Calculated properties

Ta4W5 (P-3m1, #164) | HSE06 hybrid DFT | formation energy: -0.11 eV per atom
scheelite-type scandium vanadate (I41/a, #88) | r2SCAN meta-GGA | lattice constant a: 4.865 Å | lattice constant c: 10.63 Å | density: 4.221 g/cm³ | mean distance to the nearest neighbour: 1.810 Å | mean distance from Sc to its 8 nearest neighbours: 2.233 Å; vs experimental value: ScVO4 (I41/amd): density 3600 kg/m³